Crystal; Symmetry; Theory; Remark; Density of states within about 0.2 eV of the Fermi level [states/eV per atom]
TiNbAlC; P-3m1, #164; rSCAN; doubtful: the k-mesh, or the interpolation on it, may be too coarse; 0.271